Simulation summary

Q: What does HSE06 ΔSCF on r²SCAN+rVV10 geometries give for an O atom (in HO2; bonded to O, and to Si of the surface) of reacted O2 (turned into HO2 (with H from the slab, on Si)) on low (α) cristobalite SiO2(101) with 4.9 Si-H per nm² (at a coverage of 0.61/nm²) (remark: its lab check passed, but had no case like this; other products may be lower; less sure, as electrons probably drifted into a level that the hole pulls down)?
A: The O 1s binding energy (referenced to the vacuum level of the adsorbate-free surface, calibrated to one measured line) is 539.06 eV and the O 1s CLS relative to the substrate component is 1.43 eV.

Task: estimate the HSE06 ΔSCF on r²SCAN+rVV10 geometries result for a surface O atom (bonded to H and 3 Zn; donating an H bond to O; 1.8 Å below the adsorbate-free surface's top heavy atom) beside reacted acetylacetone (enol) (split into C5H7O2 (on Zn) and H (on O)) on wurtzite ZnO(10-10) hydroxylated to 3.0 terminal and 3.0 bridging OH plus 3.0 adsorbed H2O per nm² (at a coverage of 0.75/nm²) (remark: other products may be lower).
Answer: O 1s binding energy (referenced to the vacuum level of the adsorbate-free surface, calibrated to one measured line) 536.58 eV and O 1s CLS relative to the substrate component 1.63 eV

Task: estimate the PBEsol ΔSCF on r²SCAN+rVV10 geometries result for an O atom (bonded to H and C; accepting an H bond from O, donating an H bond to O) of intact adsorbed hexafluoroacetylacetone (enol) on hydroxylated (001) surface of monoclinic HfO2 with 7.6 bridging OH groups per nm² (at a coverage of 0.95/nm²) (remark: its lab check passed, but had no case like this; at best metastable, as a reacted form is lower).
Answer: O 1s binding energy (referenced to the vacuum level of the adsorbate-free surface, calibrated to one measured line) 538.53 eV and O 1s CLS relative to the substrate component 3.12 eV

Task: estimate the HSE06 ΔSCF on r²SCAN+rVV10 geometries result for an O atom (in C5H7O2; bonded to C, and to Ti of the surface; one of 2 alike) of reacted acetylacetone (enol) (split into C5H7O2 (on Ti) and H (on O)) on bare rutile TiO2(110) (coverage 0.87 per nm²) (remark: other products may be lower).
Answer: O 1s binding energy (referenced to the vacuum level of the adsorbate-free surface, calibrated to one measured line) 537.46 eV and O 1s CLS relative to the substrate component 1.32 eV

Task: estimate the HSE06 ΔSCF on r²SCAN+rVV10 geometries result for a surface O atom (bonded to H and Zr, and to Al of the adsorbate; 0.8 Å above the adsorbate-free surface's top heavy atom) beside intact adsorbed AlCl3 on hydroxylated (-111) surface of monoclinic ZrO2 with 4.5 bridging OH groups per nm² (at a coverage of 0.75/nm²) (remark: its lab check passed, but had no case like this; a bond of the surface opens).
Answer: O 1s binding energy (referenced to the vacuum level of the adsorbate-free surface, calibrated to one measured line) 536.80 eV and O 1s CLS relative to the substrate component 2.17 eV

Q: What does HSE06 ΔSCF on r²SCAN+rVV10 geometries give for a surface O atom (bonded to O and 3 La; 1.4 Å below the adsorbate-free surface's top heavy atom) beside reacted F2 (split into 2 × F (on La)) on adsorbate-free hexagonal La2O3(0001) (at a coverage of 0.83/nm²) (remark: its lab check passed, but had no case like this; other products may be lower; a little less sure, as it converged slowly)?
A: The O 1s binding energy (referenced to the vacuum level of the adsorbate-free surface, calibrated to one measured line) is 536.27 eV.